First-principles data

RbScTe2 (P63/mmc)
functional: HSEsol
calculated smallest direct gap: 2.203 eV

MgYZn2In (I-4m2)
functional: OFR2
density of states within about 0.2 eV of the Fermi level: 0.446 states/eV per atom

HfAl7 (Fm-3m, cubic)
functional: rev-vdW-DF2
density of states within about 0.2 eV of the Fermi level: 0.537 states/eV per atom

Zr3TiS8 (R-3m, rhombohedral), under an applied pressure of 4 GPa
functional: PET-OMAD-S+D3(BJ) (machine-learned potential)
remark: without LO-TO splitting
highest zone-center phonon frequency: 366 cm-1